{"compound": "α-cristobalite SiO2(101) slab terminated with F at an areal density of 4.9 nm⁻²", "system": "etch step (*O)SiF3 + CF4(g) → *OCF3 + SiF4(g) (CF4 breaking the last Si-O back bond; once the site has reacted with 2 HF), periodic slab with a lateral area of 1.63 nm²", "method": "r²SCAN+rVV10", "remark": "so low a frequency is only rough", "lower limit on the imaginary-mode frequency νi at the saddle point [cm^-1]": 120}
{"compound": "(100) silicon with a 2×1 dimer reconstruction and every dimer atom singly F-terminated", "system": "etch step (*Si)2(*SiF)SiF + CF2(g) → (*Si)2SiF-CF2-*SiF (CF2 inserting into the Si-Si dimer bond), periodic slab with a lateral area of 1.18 nm²", "method": "r²SCAN+rVV10", "remark": "so low a frequency is only rough", "lower limit on the imaginary-mode frequency νi at the saddle point [cm^-1]": 125}